DFT results

Within r²SCAN, RhIr₃Al₄ (P4/mmm) is found to have a formation enthalpy of -1.1 eV/atom.
Within r2SCAN+rVV10, CsHgScSe3 (P21/m) is found to have a cell volume per atom of 30 Å³/atom.